DFT results

Formula  Space group  System  Functional  Remark  Result  experimental value
La₆Sb₄O₁₂Te₃  Fd3̄m  T/K = 300  DFT-r2SCAN  -  lattice thermal conductivity 2.5 W/m·K; κ_lat without phonon-isotope scattering 2.6 W/m·K; lattice thermal conductivity at a grain size of 100 nm 1.5 W/m·K; phononic thermal diffusivity 1.4 mm²/s; isochoric heat capacity Cv 1.84 MJ/(m³ K); heat-capacity-weighted anharmonic phonon linewidth as a percentage of frequency 2.4  -
AgNiF₆  P2₁/c  T/K = 300  r²SCAN+U  -  lattice thermal conductivity 7.1 W/m·K; κ_lat without phonon-isotope scattering 7.2 W/m·K; lattice thermal conductivity at a grain size of 100 nm 5.4 W/m·K; phononic thermal diffusivity 2.5 mm²/s; isochoric heat capacity Cv 2.82 MJ/(m³ K); heat-capacity-weighted anharmonic phonon linewidth as a percentage of frequency 2.7  -
Ba2GeP2  P21/c  at 300 K  r²SCAN+rVV10  -  κ_lat (a axis) 2.1 W/m·K; b-direction phonon thermal conductivity kph 2.3 W/m·K; LTC along the c-axis 2.4 W/m·K  -
Al5C3N  P63/mmc  at 600 K  DFT-r2SCAN  -  κ_lat (a axis) 8.2 W/m·K; b-direction phonon thermal conductivity kph 8.2 W/m·K; LTC along the c-axis 7.7 W/m·K  -
Sr₃GeO₅  P4/ncc  T/K = 300  DFT-r2SCAN  -  κ_lat (a axis) 2.4 W/m·K; b-direction phonon thermal conductivity kph 2.4 W/m·K; LTC along the c-axis 2.1 W/m·K  -
Na₃Ca₃AlP₄  P6₃mc  T/K = 600  DFT-r2SCAN  -  lattice thermal conductivity 1.1 W/m·K; κ_lat without phonon-isotope scattering 1.1 W/m·K; lattice thermal conductivity at a grain size of 100 nm 1.0 W/m·K; phononic thermal diffusivity 0.64 mm²/s; isochoric heat capacity Cv 1.75 MJ/(m³ K); heat-capacity-weighted anharmonic phonon linewidth as a percentage of frequency 6.1  -
KVOF₃  Pnma  T/K = 300  r²SCAN+U  -  lattice thermal conductivity 1.3 W/m·K; κ_lat without phonon-isotope scattering 1.3 W/m·K; lattice thermal conductivity at a grain size of 100 nm 1.2 W/m·K; phononic thermal diffusivity 0.55 mm²/s; isochoric heat capacity Cv 2.31 MJ/(m³ K); heat-capacity-weighted anharmonic phonon linewidth as a percentage of frequency 4.9  -
Ba₃ZnSb₂O₉  P3̄m1  T/K = 600  DFT-r2SCAN  -  κ_lat (a axis) 2.2 W/m·K; b-direction phonon thermal conductivity kph 2.2 W/m·K; LTC along the c-axis 1.9 W/m·K  -
MgB₄ (magnesium tetraboride)  Pnma  T/K = 300  DFT-r2SCAN  -  lattice thermal conductivity 14 W/m·K; κ_lat without phonon-isotope scattering 15 W/m·K; lattice thermal conductivity at a grain size of 100 nm 9.1 W/m·K; phononic thermal diffusivity 5.3 mm²/s; isochoric heat capacity Cv 2.56 MJ/(m³ K); heat-capacity-weighted anharmonic phonon linewidth as a percentage of frequency 1.1  -
Ga-1212 Sr₂EuCu₂GaO₇  -  T/K = 600  DFT-r2SCAN  -  κ_lat (a axis) 1.5 W/m·K; b-direction phonon thermal conductivity kph 2.0 W/m·K; LTC along the c-axis 2.3 W/m·K  -
Sr₂AgF₆  Cmce  T/K = 300  DFT-r2SCAN  -  lattice thermal conductivity 3.2 W/m·K; κ_lat without phonon-isotope scattering 3.2 W/m·K; lattice thermal conductivity at a grain size of 100 nm 2.2 W/m·K; phononic thermal diffusivity 1.3 mm²/s; isochoric heat capacity Cv 2.37 MJ/(m³ K); heat-capacity-weighted anharmonic phonon linewidth as a percentage of frequency 3.7  -
KLaP₂S₆  P2₁/c  T/K = 300  DFT-r2SCAN  -  κ_lat (a axis) 0.52 W/m·K; b-direction phonon thermal conductivity kph 1.4 W/m·K; LTC along the c-axis 1.6 W/m·K  -
Sr2Bi2Te5  P-3m1  at 600 K  r²SCAN+rVV10  -  κ_lat (a axis) 1.1 W/m·K; b-direction phonon thermal conductivity kph 1.1 W/m·K  -
SrAgBiSe3  P21/m  at 300 K  r²SCAN+rVV10  -  lattice thermal conductivity 0.87 W/m·K; κ_lat without phonon-isotope scattering 0.87 W/m·K; lattice thermal conductivity at a grain size of 100 nm 0.69 W/m·K; phononic thermal diffusivity 0.58 mm²/s; isochoric heat capacity Cv 1.50 MJ/(m³ K); heat-capacity-weighted anharmonic phonon linewidth as a percentage of frequency 6.4  -
Ba4CeMn3O12  R-3m  at 300 K  r²SCAN+U  -  κ_lat (a axis) 2.9 W/m·K; b-direction phonon thermal conductivity kph 2.9 W/m·K; LTC along the c-axis 2.8 W/m·K  -
InSbSe₄  P2/m  T/K = 600  r²SCAN+rVV10  -  κ_lat (a axis) 0.52 W/m·K; b-direction phonon thermal conductivity kph 3.2 W/m·K; LTC along the c-axis 2.8 W/m·K  -
GeSiSe₃  P3̄1m  T/K = 600  r²SCAN+rVV10  metallic, and in good metals electrons carry most of the heat; the lattice part leaves out scattering by electrons, so may be too high  κ_lat (a axis) 1.8 W/m·K; b-direction phonon thermal conductivity kph 1.8 W/m·K; LTC along the c-axis 0.57 W/m·K  -
Ca₂Mo₃O₈  P1̄  T/K = 600  r²SCAN+U  -  lattice thermal conductivity 3.8 W/m·K; κ_lat without phonon-isotope scattering 3.9 W/m·K; lattice thermal conductivity at a grain size of 100 nm 3.0 W/m·K; phononic thermal diffusivity 1.3 mm²/s; isochoric heat capacity Cv 2.87 MJ/(m³ K); heat-capacity-weighted anharmonic phonon linewidth as a percentage of frequency 3.5  -
CaCoN  P4₂/mmc  T/K = 300  DFT-r2SCAN  -  lattice thermal conductivity 22 W/m·K; κ_lat without phonon-isotope scattering 22 W/m·K; lattice thermal conductivity at a grain size of 100 nm 16 W/m·K; phononic thermal diffusivity 9.7 mm²/s; isochoric heat capacity Cv 2.27 MJ/(m³ K); heat-capacity-weighted anharmonic phonon linewidth as a percentage of frequency 1.0  -
scheelite-type NaTcO4  I41/a  at 300 K  DFT-r2SCAN  -  κ_lat (a axis) 0.93 W/m·K; b-direction phonon thermal conductivity kph 0.93 W/m·K; LTC along the c-axis 0.82 W/m·K  -
MnPS₄  C2/m  T/K = 600  r²SCAN+rVV10  metallic, and in good metals electrons carry most of the heat; the lattice part leaves out scattering by electrons, so may be too high  lattice thermal conductivity 9.4 W/m·K; κ_lat without phonon-isotope scattering 9.4 W/m·K; lattice thermal conductivity at a grain size of 100 nm 7.1 W/m·K; phononic thermal diffusivity 4.2 mm²/s; isochoric heat capacity Cv 2.23 MJ/(m³ K); heat-capacity-weighted anharmonic phonon linewidth as a percentage of frequency 2.9  -
LaYS3  Pnma  at 600 K  DFT-r2SCAN  -  κ_lat (a axis) 1.1 W/m·K; b-direction phonon thermal conductivity kph 2.0 W/m·K; LTC along the c-axis 0.94 W/m·K  -
B (boron)  Pnnm  T/K = 300  DFT-r2SCAN  -  lattice thermal conductivity 40 W/m·K; κ_lat without phonon-isotope scattering 43 W/m·K; lattice thermal conductivity at a grain size of 100 nm 16 W/m·K; phononic thermal diffusivity 15 mm²/s; isochoric heat capacity Cv 2.68 MJ/(m³ K); heat-capacity-weighted anharmonic phonon linewidth as a percentage of frequency 0.62  B (phase not stated): thermal conductivity = 25.96 W/(m K) (298 K, crystalline boron)
Ba₂SrFe₂O₆  I4/mmm  T/K = 600  r²SCAN+U  -  κ_lat (a axis) 3.3 W/m·K; b-direction phonon thermal conductivity kph 3.3 W/m·K; LTC along the c-axis 2.0 W/m·K  -